{"compound": "Ga vacancy near the Al2O3/As-terminated In0.5Ga0.5As(001) interface", "system": "top interface Al2O3/In0.5Ga0.5As(001) with As termination, no. 1, 5.4 Å on the In0.5Ga0.5As side", "method": "HISS", "remark": "one site in one model; one charge is only metastable; the defect moves or rebonds away from this site; the same calculation in HSE06 missed its lab check", "(+2/+1) charge transition level above the VBM of In0.5Ga0.5As [eV]": -0.19, "(+1/0) charge transition level above the VBM of In0.5Ga0.5As [eV]": 1.05}